At the r2SCAN level, Co3AgCu3 (I4mm) shows a lattice parameter a of 2.601 Å and a cell parameter along the c axis of 25.02 Å.